## BaTeS3 (space group Pnma), (001) surface, 22.0 Å film
HISS results
calculated minimum direct band gap: 3.258 eV

## Cs2BaI4 (space group C2/m), (010) slab, 12.7 Å thin film
GGA-PBEsol results
ionization potential: 5.39 eV

## Ba2VS4 (space group I4/mmm)
GGA-PBEsol results
ΔHf: -1.64 eV atom⁻¹

## CaAg6Ga4 (space group P-6m2)
r²SCAN results
lattice parameter a: 7.415 angstrom
cell length c: 4.318 angstrom

## AsNbO4 (space group Pc), chlorine on the oxygen site (ClO) (site 3 of 4), 1 in every 16 substituted
LDA results
remark: doubtful
calculated maximum gap around the Fermi energy: 1.994 eV

## La8Sb5Te (space group I-4)
r²SCAN results
lattice parameter a: 9.702 angstrom
cell length c: 9.725 angstrom

## MoWO3 (space group R3c)
GGA-PBEsol results
ΔHf: -1.76 eV atom⁻¹

## Pt6Pd6S23Cl (space group Cm)
r²SCAN results
highest spin moment of any atom: 0.188 Bohr magnetons

## MgNi3 (space group C2/m)
PBEsol+DMFT results
largest persistent d-electron local moment in the paramagnet: 0.227 Bohr magnetons
largest instantaneous d-shell magnetic moment: 0.991 Bohr magnetons

## Al2O3 (space group C2/c), (010) surface, 11.5 Å film
HSE results
calculated minimum direct band gap: 5.326 eV
experimental value: bulk Al2O3 (α, R-3c): band gap = 8.7 eV (single crystal)

## TiPd7Cu4 (space group P-3m1), (10-10) slab, 11.1 Å thin film
r²SCAN results
mean nearest-neighbour distance: 2.507 angstrom
minimum atomic pair distance r_min: 2.446 angstrom

## RbAu3Si (space group R3), neutral gold antisite on the silicon site (AuSi), 35-atom cell, chemical potentials of the pure elements
r²SCAN+SOC results
remark: doubtful: it includes the strain energy of another functional's geometry
E_form: 1.32 eV